[PET-OMat-S (machine-learned potential)] WTi₂O₆ in C2, monoclinic: arithmetic mean of the Voigt and Reuss shear moduli = 8.31 GPa, Hill-averaged Young's modulus = 23.84 GPa, polycrystalline Poisson's ratio ν (Hill average) = 0.435, longitudinal wave speed cL in a polycrystal = 4.761 km/s, transverse acoustic velocity vT in polycrystalline form = 1.614 km/s, Debye temperature ΘD from the average sound velocity = 195.8 K
[PET-MAD-S 1.6 (machine-learned potential)] MgAsPN4 in Cc: arithmetic mean of the Voigt and Reuss shear moduli = 61.14 GPa, Hill-averaged Young's modulus = 151.9 GPa, polycrystalline Poisson's ratio ν (Hill average) = 0.242, longitudinal wave speed cL in a polycrystal = 7.121 km/s, transverse acoustic velocity vT in polycrystalline form = 4.152 km/s, Debye temperature ΘD from the average sound velocity = 591.5 K
[SOGGA] CaZrIr₂ in P4/mmm, tetragonal: wavenumber of the lowest-lying optical phonon at the Brillouin zone centre (negative if imaginary) = 91.42 cm-1
[DFT (LDA)] Y2AsBi in P4/nmm: calculated band gap = 0.00 eV
[DFT (r2SCAN)] CaWF₆ in Fm-3m, cubic (remark: doubtful): wavenumber of the lowest-lying optical phonon at the Brillouin zone centre (negative if imaginary) = 29.13 cm-1
[hybrid DFT (HSE06)] NbNi6Ge in P-6m2 (remark: doubtful: it includes the strain energy of another functional's geometry): ΔEf = -0.16 eV atom⁻¹
[DFT (r2SCAN)] In₄PBiSb₂ in Amm2, orthorhombic: crystal density = 5.847 g/cm3, mean nearest-neighbour distance = 2.716 Å, lattice parameter a = 4.549 Å, lattice constant b = 9.138 Å, unit-cell edge length c = 12.88 Å, ⟨dNN⟩ (Bi site, 4-fold coordination) = 2.862 Å
[LAK] RbAlGeBr₆ in P312, trigonal: ΔEf = -1.31 eV atom⁻¹
[AM05] CsCl-type PdLi in Pm-3m: mean density of states in a window of roughly ±0.2 eV centred on EF = 0.360 states/eV per atom, average band velocity magnitude at EF = 7.190 10⁵ m/s
[MACE-MPA-0 (machine-learned potential)] ScTiCuGa in P4mm, tetragonal (remark: doubtful: it relaxed to a cell whose proportions differ from the given one's by over 8%): ΔEf = -0.32 eV atom⁻¹
[MACE-MPA-0 (machine-learned potential)] Mg₂V₄CN in P-3m1, trigonal: arithmetic mean of the Voigt and Reuss shear moduli = 57.03 GPa, Hill-averaged Young's modulus = 147.6 GPa, stiffness matrix element C11 = 204.6 GPa, stiffness matrix element C12 = 76.93 GPa, stiffness matrix element C13 = 81.07 GPa, stiffness matrix element C33 = 187.6 GPa
[HSEsol] Cs₂KMoBrF₅ in I4mm, tetragonal: conduction-band effective mass = 0.47 m₀
[PBEsol on HSE06 bands with spin–orbit coupling] MgZnO₂ in R3m, rhombohedral, at 2 GPa: directionally averaged electron mobility at room temperature = 222.1 cm2/V·s, in-plane (basal) electron mobility at room temperature = 223.2 cm2/V·s, c-axis electron mobility at room temperature = 219.9 cm2/V·s
[rVV10] AlSiTe in R-3m, rhombohedral: wavenumber of the lowest-lying optical phonon at the Brillouin zone centre (negative if imaginary) = 44.36 cm-1, directionally averaged lattice thermal conductivity κL at room temperature = 17.78 W m-1 K-1, in-plane (⊥ c) lattice thermal conductivity at room temperature = 25.46 W m-1 K-1, average κL at room temperature (isotopically pure) = 19.80 W m-1 K-1
[DFT (PBEsol)] LaSnSbO₆ in P312, trigonal (remark: without LO-TO splitting): highest Γ-point phonon frequency = 647 cm-1
[RS-DDH] BeZn₃S₂Te₂ in Amm2, orthorhombic: calculated band gap = 2.12 eV
[PET-OMat-S (machine-learned potential)] MnCoGa in I4mm, tetragonal: ΔEf = -0.17 eV atom⁻¹
[LDA (VWN)] Ba₂AgP in R-3m, rhombohedral: calculated band gap = 0.68 eV
[MACE-MPA-0 (machine-learned potential)] NaBa₂SbO in P4/mmm, tetragonal: wavenumber of the lowest-lying optical phonon at the Brillouin zone centre (negative if imaginary) = 38.85 cm-1
[optB88-vdW] LaCuNiGe2 in I-4m2: calculated band gap = 0.00 eV
[Hartree-Fock] CsRbZn2Sb2 in P-3m1, on the lattice of CsRbZn2As2: calculated Eg (direct) = 5.922 eV
[DFT (r2SCAN)] RbRhSe₂ in R3m, rhombohedral: directionally averaged hole effective mass (harmonic mean) = 1.324 m₀
[DFT (r2SCAN)] MgLa₂Zn₃Al₄ in P-4m2, tetragonal: atomic volume = 20.8 A^3/atom
[sX-LDA] PbSnSe₂ in P4/mmm, tetragonal, -0.8% biaxial strain in the (001) plane: calculated band gap = 0.00 eV